DFT results

YMn₆Ga₂Sn₄ (P6/mmm, #191) was studied in SCAN+rVV10, where its density of states within about 0.4 eV of the Fermi level equals 0.580 states/eV per atom, its spin polarisation near the Fermi level equals -45.48 % and its largest spin moment on one atom equals 2.657 μB.
Within r2SCAN+SOC, Nb2CSi (P63/mmc) is found to have a density of states within about 0.4 eV of the Fermi level of 0.349 states/eV per atom.